Computed values

Within r²SCAN+rVV10, KPb$_{4}$S$_{5}$ (potassium lead sulfide) (C2/m) is found to have a calculated band gap with spin-orbit coupling of 0.00 eV.
the La-Ni-Rh-Ga compound LaNiRhGa (R3m) was studied in r2SCAN meta-GGA, where its plasma frequency equals 3.86 eV, its rms Fermi velocity equals 4.55 ×10⁵ m/s, its resistivity times mean free path equals 16.3 ×10⁻¹⁶ Ω m², its lowest plasma frequency equals 2.93 eV, its highest plasma frequency equals 4.25 eV and its resistivity times mean free path along best axis equals 14.1 ×10⁻¹⁶ Ω m².